We ran r²SCAN on Ag3Se2 in C2/m and found that its CIE L* is 64, its a* is -1, its b* value is -3 and its C* is 3.
We ran r²SCAN on ScRh4Ge6 in I-42m and found that its CIE L* is 75, its a* is -1, its b* value is 0.00 and its C* is 1.